Computed values

Q: What does HSE06 on r2SCAN geometries give for an In atom (bonded to 5 O; 3.85 Å from the defect) at interstitial H (charge -1; as H on metal; nearest metals In at 1.7 Å, In at 1.8 Å, In at 2.7 Å, Zn at 3.4 Å and Zn at 3.6 Å) in In-Zn-O in the amorphous phase (In:Zn at. ratio 5:1) (remark: such values missed their lab check, which had only other elements; a learned potential made the glass; usually not the lowest form at this charge)?
A: The C_Q(¹¹⁵In) is -191 MHz.

Task: estimate the LAK on r2SCAN geometries result for an In atom (bonded to 5 O and 1 H; to 6 O without the defect; 2.17 Å from the defect) at an O vacancy holding two H (charge +2; as one H on metal and a hydroxyl; the missing O was bonded to 2 In and 1 Ga; nearest metals Ga at 1.9 Å, In at 2.2 Å, In at 2.2 Å, In at 3.4 Å and In at 3.7 Å) in In-Ga-O in the amorphous phase (In:Ga at. ratio 2:1) (remark: such values missed their lab check, which had only other elements; a learned potential made the glass).
Answer: C_Q(¹¹⁵In) -329 MHz